{"formula": "the aqueous cleavage of the Si-O bond of Si(OSiH3)3-OSiH3 (a cluster model of SiO2) by HF with H3O⁺", "case": "3 further explicit waters, etchant at 1 mol/L, its parts already together, associative path", "xc": "ωB97M-V/SMD//B3LYP-D4", "remark": "this method missed its lab check", "Gibbs free energy barrier at 25 °C (largest rise from the reactants or any preceding minimum) [kJ/mol]": 74.0, "lg(k/s⁻¹) per bond from Eyring theory at 25 °C and c(preassociated etchant) = 1 mol/L": -0.2}
{"formula": "an isolated pair of neutral H and Na atoms", "case": "lowest electronic state found, classical scattering by the repulsive part of the potential, Na striking H at rest, by laboratory energy", "xc": "scalar-relativistic r2SCAN", "remark": "not checked against measurements", "S_n(E = 2381 eV) [eV Å²]": 89.4, "S_n(E = 7142 eV) [eV Å²]": 106, "S_n(E = 23807 eV) [eV Å²]": 101}
{"formula": "the aqueous cleavage of the Si-F bond of Si(SiH3)3-F (a cluster model of silicon after a halogen's etch) by water (helped by H3PO4)", "case": "3 further explicit waters, etchant at 1 mol/L, direct path with no adduct", "xc": "PBE0-D3(BJ)/SMD//B3LYP-D4", "remark": "this method missed its lab check", "G_rel of the reactant complex (RC) at 25 °C, with the infinitely separated reactants set to zero [kJ/mol]": 23.1, "G(TS) − G(separated reactants) for Si–O bond making, Si–F bond breaking and 4 H transfers at 25 °C [kJ/mol]": 73.9, "G(product complex) − G(separated reactants) at 25 °C [kJ/mol]": 17.8}
{"formula": "NH2/NH-terminated β-Si3N4(0001) with 6.0 NH2 nm⁻² and 6.0 NH nm⁻²", "case": "N atom (in C4H12NSi; bonded to 2 C and Si; accepting an H bond from N) of the adsorbed product of the step N-H* + SiMe2(NMe2)2 → N-SiMe2(NMe2)* + HNMe2, adsorption density 0.67 nm⁻²", "xc": "r2SCAN+rVV10", "remark": "the product may have lower forms", "internuclear distance of the nitrogen-carbon bond [Å]": 1.45, "internuclear distance of the nitrogen-silicon bond [Å]": 1.74, "H···A contact length of the accepted hydrogen bond (D = N) [Å]": 2.31, "height relative to the topmost heavy atom of the surface before adsorption [Å]": 2.3}
{"formula": "reaction Rh(EtCp)(cod)* + O* → Rh(cyclo[CH2CH2CHCHCH2CHCHCH])(EtCp)* + OH* on Rh(111)", "case": "cod: 1,5-cyclooctadiene", "xc": "harmonic transition-state theory on rev-vdW-DF2", "remark": "this method missed its lab check on barriers", "log10 of the forward rate constant in s⁻¹ at 200 °C, per site at unit coverages": 0.5, "log10 of the forward rate constant in s⁻¹ at 300 °C, per site at unit coverages": 2.6, "log10 of the forward rate constant in s⁻¹ at 400 °C, per site at unit coverages": 4.1, "log10 of the reverse reaction rate per site in s⁻¹ at unit coverages and 300 °C": -10.5}
{"formula": "3-layer stack of BN in Ab Bc Ca stacking", "case": "stacking listed bottom to top, anions in uppercase", "xc": "LDA", "remark": "not checked against measurements", "interlayer gap d between layers 1 and 2 from the bottom, measured between facing atomic planes [Å]": 3.228, "interlayer gap d between layers 2 and 3 from the bottom, measured between facing atomic planes [Å]": 3.228}
{"formula": "Ti(N(CH3)2)Cl2 adsorbed on Al-terminated Al3Ti(110)", "xc": "rev-vdW-DF2", "longest Ti-Cl bond length in the adsorbate [Å]": 2.39}
{"formula": "gas-phase reaction Al(tBu)Cl2 → AlHCl2 + Me2C=CH2", "xc": "transition-state theory on r2SCAN-D4//PBE0-D3(BJ)", "remark": "not checked against measurements", "common logarithm of the unimolecular rate coefficient in the high-pressure limit (s⁻¹), 200 °C": -2.8, "common logarithm of the unimolecular rate coefficient in the high-pressure limit (s⁻¹), 300 °C": -0.2, "common logarithm of the unimolecular rate coefficient in the high-pressure limit (s⁻¹), 400 °C": 1.7}
{"formula": "the gas-phase dissociation GaCl2(NC4H8)⁻ → GaCl2⁻ + NC4H8", "case": "ligand: pyrrolidino", "xc": "ωB97M-V//ωB97X-D3(BJ)", "remark": "not checked against measurements", "D(0 K) [eV]": 1.17}
{"formula": "the aqueous cleavage of the Ge-N bond of Ge(OH)3-NHGeH3 (a cluster model of germanium oxynitride) by HF with H3O⁺", "case": "3 further explicit waters, etchant at 1 mol/L, its parts already together, associative path", "xc": "ωB97M-V/C-PCM//B3LYP-D4", "remark": "this method missed its lab check; the change with temperature is unreliable", "lg(k/s⁻¹) per bond from Eyring theory at 80 °C and c(preassociated etchant) = 1 mol/L": 3.7}
{"formula": "vacuum-separated HfO2 (001) slab containing 3 cation layers and constructed from the monoclinic structure (space group P21/c)", "case": "clean surface", "xc": "HSE06 on r2SCAN+rVV10 geometries", "remark": "not checked against measurements; it may have no barrier to the lower form; only metastable; the k-mesh can miss a band edge", "bulk-based electron affinity of the surface with the higher vacuum level [eV]": 2.92, "bulk-based EA of the surface with the lower E_vac [eV]": 2.69}
{"formula": "CH3C(CH)(CH3)NH2/Mo(110)", "xc": "r2SCAN+rVV10//rev-vdW-DF2", "remark": "the same calculation in rev-vdW-DF2 missed its lab check", "formation energy E_f with respect to gaseous CH4, NH3 and H2 [eV]": 1.71}
{"formula": "In-Ga-Zn oxide (amorphous, 2:2:1 metal atomic ratio)", "case": "O atom (neighbours Ga at 1.84 Å (which has 4 O), Zn at 1.92 Å (4 O), In at 2.20 Å (6 O)), pristine, quenched model 7", "xc": "HSE06 ΔSCF on r2SCAN geometries", "remark": "not checked against measurements; a learned potential made the glass", "XPS chemical shift ΔE_b of the O 1s level relative to its mean in the defect-free film [eV]": -0.32}
{"formula": "short-circuited capacitor of tetragonal P4mm BaTiO3(001) with TiC(001) electrodes", "case": "17 cation planes thick, ending in BaO, rock-salt TiC strained to fit the film, abrupt single-domain model", "xc": "LDA on r2SCAN+rVV10 geometries", "remark": "the same calculation in r2SCAN+rVV10 missed its lab check; the electrode is strained by up to 8.2%; carriers spilled into the film in r2SCAN+rVV10, so barriers and fields reflect a pinned band edge, not the interface; includes any change in the interface's bonding", "switching-induced shift of the electron injection barrier (P away from minus toward the electrode) [eV]": -0.20}
{"formula": "GaN (0001) face bearing H2O on one in four first-layer Ga atoms and OH on all the others, once Cl has displaced 5.7 OH/nm²", "case": "in-plane supercell area: 1.05 nm2", "xc": "HSE06//r2SCAN+rVV10", "remark": "a rebuilt layer, which a real surface needn't reach; the polar slab has an unscreened field; the starting surface has a lower form", "ΔV_vac relative to the unmodified surface, referenced to the bulk-like potential in the slab interior [eV]": 0.84}
{"formula": "the gas-phase dissociative ionization e⁻ + WBr4 → WBr3⁺ + Br + 2 e⁻", "xc": "r2SCAN-D4//ωB97X-D3(BJ)", "remark": "not checked against measurements; a ground state's spin is unsure", "minimum energy thermochemically required for the reaction at 0 K [eV]": 11.28}
{"formula": "Ru(EtCp)2 adsorbed on bare InP(110)", "case": "coverage 0.68 per nm², intact", "xc": "ωB97M-V//r2SCAN+rVV10", "remark": "the same calculation in r2SCAN+rVV10 missed its lab check", "ΔE_ads (negative means binding) [eV]": -1.14}
{"formula": "bare α-Al2O3(0001)", "case": "N atom (bonded to 2 C and Hf) of intact adsorbed Hf(NEtMe)4, coverage 0.73 per nm²", "xc": "PBEsol ΔSCF on r2SCAN+rVV10 geometries", "remark": "its lab check passed, but had no case like this", "BE(N 1s) relative to E_vac of the surface prior to adsorption (single-line experimental calibration) [eV]": 402.75}
{"formula": "electron-impact fragmentation of MnI(CO)2 gas into the anion MnI(CO)⁻ and the cation CO⁺", "xc": "B2GP-PLYP-D3(BJ)//ωB97X-D3(BJ)", "remark": "not checked against measurements; spin-contaminated", "minimum energy thermochemically required for the reaction at 0 K [eV]": 13.58}
{"formula": "In-Ga-Zn oxide (amorphous, 1:1:2 metal atomic ratio)", "case": "90 O atoms, pristine, quenched model 6", "xc": "r²SCAN", "remark": "such values missed their lab check; a learned potential made the glass", "site-averaged absolute value of C_Q for ¹⁷O (all O sites) [MHz]": 3.53, "average magnitude of C_Q(¹⁷O) for the 35 O atoms bonded to 3 metals [MHz]": 5.06, "average magnitude of C_Q(¹⁷O) for the 54 O atoms bonded to 4 metals [MHz]": 2.55}
{"formula": "AlMe2(OiPr) adsorbed on Ru(0001), with a full layer of H in fcc hollows", "case": "coverage 0.99 per nm², reacted: split into AlC4H10O (on Ru) and CH4 (with H from the surface, unbound), 1 Al-C bond opened", "xc": "rev-vdW-DF2", "remark": "not checked against measurements; counts from the monomer, though the vapour can be largely dimers; other products may be lower", "reactive chemisorption energy, gas-phase reference (negative = exothermic) [eV]": -1.81}
{"formula": "CHCO/Ir(211)", "xc": "optB88-vdW//rev-vdW-DF2", "remark": "the same calculation in rev-vdW-DF2 missed its lab check", "formation energy E_f with respect to gaseous CH4, H2O and H2 [eV]": 1.96}
{"formula": "In-Ga-Zn oxide (amorphous, 3:1:2 metal atomic ratio)", "case": "Zn atom (neighbours O at 1.88, 1.97, 1.98 and 2.05 Å; nearest metal Zn at 2.78 Å), pristine, quenched model 2", "xc": "r²SCAN", "remark": "not checked against measurements; a learned potential made the glass", "initial-state Zn 1s core-level shift (CLS) from the mean Zn binding energy in the defect-free film [eV]": -0.05}
{"formula": "t-Hf0.5Zr0.5O2:Ca (P42/nmc) with 3.12% Ca on the cation sublattice and 1.56% charge-compensating V_O on the O sublattice", "case": "epitaxially strained to the (111) plane of the polar phase at +2% biaxial strain, in its own lowest-energy orientation, single Zr16Hf15CaO63 SQS", "xc": "r2SCAN+rVV10", "remark": "the tetragonal cell is distorted, and is tetragonal only on average", "mass density [g/cm3]": 7.936, "effective phonon frequency of the polar modes [1/cm]": 220}